DFT results

formula  symmetry  system  method  result
TaBSe  R$\bar{3}$m  start: r²SCAN  G0W0's levels and their symmetry (from r2SCAN, with HSE06's spin-orbit coupling)  classification margin from one-shot GW 0.18 eV; signed inversion gap at the G0W0 level (negative when bands are inverted) 0.18 eV
Au$_{2}$Ni$_{4}$Si$_{7}$  C2/m  -  G₀W₀@HSE06 with spin-orbit coupling  classification margin from one-shot GW 0.02 eV
CsCl-type AuCs  -  start: HSE06  G₀W₀@HSE06 with spin-orbit coupling  classification margin from one-shot GW 2.69 eV; signed inversion gap at the G0W0 level (negative when bands are inverted) 2.69 eV
ZrMo2Al4  I4/mmm  start: r²SCAN  G0W0's levels and their symmetry (from r2SCAN, with HSE06's spin-orbit coupling)  classification margin from one-shot GW 0.03 eV; signed inversion gap at the G0W0 level (negative when bands are inverted) -0.03 eV
ZrSe5  Cmcm  start: HSE06  G₀W₀@HSE06 with spin-orbit coupling  classification margin from one-shot GW 0.21 eV
SnIn$_{2}$Se  I$\bar{4}$2d  start: HSE06  G₀W₀@HSE06 with spin-orbit coupling  classification margin from one-shot GW 0.06 eV; signed inversion gap at the G0W0 level (negative when bands are inverted) 0.06 eV
GeSbTe  C2/m  start: HSE06  G₀W₀@HSE06 with spin-orbit coupling  classification margin from one-shot GW 0.08 eV; signed inversion gap at the G0W0 level (negative when bands are inverted) 0.08 eV